{"formula": "GaInZnO4", "sg": "R3m, no. 160", "case": "Li dopant on an In site, ordered model, charge -2, no free-carrier scattering, 1e20 defects/cm³, averaged over directions", "xc": "HSE06 (partly with r²SCAN force constants) + T-matrix and Boltzmann transport", "remark": "the same calculation in r2SCAN missed its lab check on dopants that give free carriers; the defect's scattering is probably a little low; the real, disordered material conducts heat much less well; rough, as an atom is too loosely held to be harmonic", "κ_lat at room temperature with the defect modeled as a pure force-constant perturbation [W m⁻¹ K⁻¹]": 18.0}
{"formula": "In-Ga-Zn oxide (amorphous, 1:2:1 metal atomic ratio)", "case": "Ga atom (bonded to 4 O; 2.90 Å from the defect) at interstitial H (charge +1; as a hydroxyl; nearest metals In at 2.7 Å, Ga at 2.9 Å, In at 2.9 Å, Ga at 3.2 Å and Ga at 3.3 Å)", "xc": "DFT (r2SCAN)", "remark": "such values missed their lab check; a learned potential made the glass; includes a lasting rearrangement of the glass; the sign means little, as η is near 1", "⁷¹Ga quadrupole coupling constant (C_Q) [MHz]": 8.7, "electric field gradient asymmetry parameter": 0.95}
{"formula": "hydroxylated monoclinic HfO2(-111), with 2.3 terminal OH and 2.3 bridging OH per nm²", "case": "Hf atom (in C13H17Hf; bonded to 11 C, and to O of the surface) of the adsorbed product of the step O-H* + Hf(MeCp)2Me(OMe) → O-Hf(MeCp)2Me* + MeOH, coverage 0.76 per nm²", "xc": "PBEsol ΔSCF on r²SCAN+rVV10 geometries", "remark": "its lab check passed, but had no case like this; the product may have lower forms; less sure for a transition metal in a compound", "binding energy offset of the hafnium 4f7/2 photoemission peak from the substrate's own peak [eV]": -0.65}
{"formula": "a-Al2O3 with an OH site density of 7.2 sites/nm²", "case": "reaction [C5H7O2]* + Mo(cht)(CO)3 → [C5H7O2]Mo(cht)(CO)2* + CO (Mo(cht)(CO)3 = tricarbonyl(cycloheptatriene)molybdenum) at a full inhibitor layer of acetylacetone (enol) (bound by Hacac + OH* → C5H7O2* + H2O; 3.6 per nm²), 1.11 nm² cell", "xc": "optB88-vdW//r²SCAN+rVV10", "remark": "not checked against measurements; one patch of a glass that a learned potential made; the slab has a lower form", "energy change of reaction from isolated reactants to adsorbed products [eV]": 0.59}
{"formula": "[MgCl(H2O)5]⁺ dissolved in water", "case": "octahedral, singlet", "xc": "ωB97M-V/SMD//B3LYP-D4 with no outer waters", "Mg IAO atomic charge [e]": 1.63, "Cl ligand charge (IAO) [e]": -0.87, "average IAO charge per water ligand [e]": 0.05, "IAO charge on the most positive H [e]": 0.433}
{"formula": "amorphous Ga-Zn-O with Ga:Zn = 1:2", "case": "Zn atom (bonded to 3 O and 1 H; to 4 O without the defect; 1.69 Å from the defect) at an O vacancy holding one H (charge -1; as H on metal; the missing O was bonded to 4 Zn; nearest metals Zn at 1.6 Å, Zn at 1.8 Å, Zn at 1.9 Å, Zn at 2.1 Å and Zn at 2.9 Å)", "xc": "DFT (r2SCAN)", "remark": "not checked against measurements; a learned potential made the glass; it may ionize in a larger cell; metals trap two of the electrons, and in HSE06 such forms are almost never as stable as charge +1; without the cell's charged background, about 0.2 eV higher per unit of positive charge; with the core hole its sign may differ", "initial-state contribution to the Zn 1s binding energy shift from the average over Zn atoms in the defect-free film [eV]": 0.28, "Zn 1s binding energy shift in the initial-state approximation, relative to the same atom without the defect [eV]": 0.38}
{"formula": "dissociative electron attachment to gas-phase GeCl3Br yielding GeCl3⁻ + Br", "xc": "ωB97M-V//ωB97X-D3(BJ)", "remark": "not checked against measurements", "thermochemical reaction threshold ΔE(0 K) [eV]": -0.78}
{"formula": "gaseous Cu(iPr-fmd)", "case": "iPr-fmd: N,N'-diisopropylformamidinato", "xc": "PBE0-D3(BJ)", "r(Cu-N) between the central atom and the ligand [Å]": 2.011, "partial charge on the central Cu from IAO population analysis [e]": 0.61, "atoms-in-molecules (AIM) charge of the central Cu atom [e]": 0.58}